Simulation summary

| crystal | space group | case | theory | remark | result |
|---|---|---|---|---|---|
| ZnIn2Se2S2 | P1 | N on Se's site, site 1a at 0.13 0.64 0.73 | r²SCAN+rVV10 with HSE06 band edges | - | FWHM at 300 K of the luminescence from electron capture by a centre of charge 0 0.40 eV |
| Cu2Se3Si | No. 9 | Cu self-interstitial | r²SCAN with HSE06 band edges | further charges may be stable | emission linewidth at 300 K for hole capture by the -1 charge state 0.27 eV |
| Li14O14Pb3Rb2 | No. 71 | N incorporated on the O sublattice, Wyckoff 8l, x/a = 0, y/b = 0.19, z/c = 0.37 | r²SCAN with HSE06 band edges | further charges may be stable | emission linewidth at 300 K for hole capture by the -1 charge state 0.57 eV |
| AgO4VZn | No. 82 | vanadium-on-Zn antisite defect | r²SCAN with HSE06 band edges | further charges may be stable | FWHM at 300 K of the luminescence from electron capture by a centre of charge +2 0.55 eV |
| Zn2MoO4(TeO3) | P21 | interstitial H | r²SCAN with HSE06 band edges | - | emission linewidth at 300 K for hole capture by the 0 charge state 0.66 eV |
| Sr5V3O12F | P63/m | Cl on O's site, site 12i at 0.09 0.34 0.57 | r²SCAN with HSE06 band edges | further charges may be stable | emission linewidth at 300 K for hole capture by the 0 charge state 0.71 eV |
| sulvanite Cu3S4V | No. 215 | Cl incorporated on the S sublattice | r²SCAN with HSE06 band edges | - | FWHM at 300 K of the luminescence from electron capture by a centre of charge +1 0.19 eV |
| AsSe2 | No. 5 | Sb incorporated on the Se sublattice, 4c lattice site at (0.03, 0.28, 0.93) in reduced coordinates | r²SCAN+rVV10 with HSE06 band edges | - | FWHM at 300 K of the luminescence from electron capture by a centre of charge 0 0.33 eV |
| Bi2BrO4Tb | No. 123 | Sn incorporated on the Bi sublattice | r²SCAN with HSE06 band edges | - | emission linewidth at 300 K for hole capture by the -1 charge state 0.53 eV |
| zincblende SZn | - | P incorporated on the S sublattice | HSE | - | FWHM at 300 K of the luminescence from electron capture by a centre of charge 0 0.39 eV |
| S3Sr2Zn | No. 62 | N incorporated on the S sublattice, 4c lattice site at (0.01, 0.25, 0.4) in reduced coordinates | r²SCAN with HSE06 band edges | - | FWHM at 300 K of the luminescence from electron capture by a centre of charge 0 0.48 eV |
| BaO8P2Si | No. 12 | Ba-site vacancy | r²SCAN with HSE06 band edges | - | FWHM at 300 K of the luminescence from electron capture by a centre of charge -1 0.85 eV |
| FNa5O16Pr4Si4 | No. 82 | F-site vacancy | r²SCAN with HSE06 band edges | - | emission linewidth at 300 K for hole capture by the 0 charge state 0.72 eV |
| La2TiO5 | Pnma | interstitial La | r²SCAN with HSE06 band edges | further charges may be stable | emission linewidth at 300 K for hole capture by the +2 charge state 0.60 eV |
| Ca4NiO6 | No. 167 | H interstitial defect | r²SCAN with HSE06 band edges | - | emission linewidth at 300 K for hole capture by the 0 charge state 0.57 eV |
| O5PV | No. 85 | Mo incorporated on the vanadium sublattice | r²SCAN+rVV10 with HSE06 band edges | further charges may be stable | emission linewidth at 300 K for hole capture by the 0 charge state 0.65 eV |
| α-O2Pt | No. 186 | F incorporated on the O sublattice, site 2a: 0 0 0.11 | r²SCAN+rVV10 with HSE06 band edges | - | FWHM at 300 K of the luminescence from electron capture by a centre of charge +1 0.35 eV |
| alpha-As2Se3 | - | Sn incorporated on the As sublattice, at (0.37, 0.2, 0.76) on a 4e lattice site | r²SCAN+rVV10 with HSE06 band edges | - | FWHM at 300 K of the luminescence from electron capture by a centre of charge 0 0.34 eV |
| beta-Li3O4P | - | Mg incorporated on the Li sublattice, site 2a: 0 0.16 0 | r²SCAN with HSE06 band edges | - | emission linewidth at 300 K for hole capture by the 0 charge state 0.83 eV |
| Ag2ErSe4Tb | No. 35 | Zr incorporated on the Tb sublattice | r²SCAN with HSE06 band edges | further charges may be stable | emission linewidth at 300 K for hole capture by the 0 charge state 0.27 eV |
| Hf2MgO5 | No. 63 | Al incorporated on the Mg sublattice | r²SCAN with HSE06 band edges | further charges may be stable | emission linewidth at 300 K for hole capture by the 0 charge state 0.73 eV |
| C18H15CrNO3 | No. 2 | F incorporated on the O sublattice, 2i position, fractional coordinates 0.41, 0.1, 0.03 | r²SCAN+rVV10 with HSE06 band edges | - | FWHM at 300 K of the luminescence from electron capture by a centre of charge +1 0.70 eV |
| OZn | - | Ag incorporated on the Zn sublattice | HSE | - | FWHM at 300 K of the luminescence from electron capture by a centre of charge 0 0.56 eV |
| Ca2O8Zr3 | No. 12 | N incorporated on the O sublattice, 4i position, fractional coordinates 0.1, 0, 0.41 | r²SCAN with HSE06 band edges | - | FWHM at 300 K of the luminescence from electron capture by a centre of charge 0 0.73 eV |